First-principles data

r2SCAN meta-GGA run on SmIr3P in I4mm, (110) surface finished: surface energy = 1.79 J/m2
r2SCAN meta-GGA run on LaPd3O4 in Pm-3n, (111) surface finished: surface energy = 1.33 J/m2